Simulation summary

| Formula | Symmetry | Case | Method | Remark | Result |
|---|---|---|---|---|---|
| Si | Fd-3m | in shear on (001) along [110], other stresses relaxed | DFT (r2SCAN) | on a k-mesh that may miss the band edges | computed band gap at 0% shear strain 0.80 eV; computed band gap at 1.4% shear strain 0.72 eV; computed band gap at 3.5% shear strain 0.56 eV; computed band gap at 7% shear strain 0.22 eV; computed band gap at 10.5% shear strain 0.00 eV; computed band gap at 14% shear strain 0.00 eV |
| Ge | Fd-3m | ordered alloy with Sn substituting for 1 of 8 Ge atoms, neutral Ge7Sn cell of symmetry P-43m, in tension along [111], other stresses relaxed | DFT (r2SCAN) | on a coarse k-mesh that may miss the band edges | energy gap Eg at the strain where the r2SCAN stress is largest (top of the filled states to bottom of the empty states, vanishing if the solute adds free electrons or holes) 0.00 eV |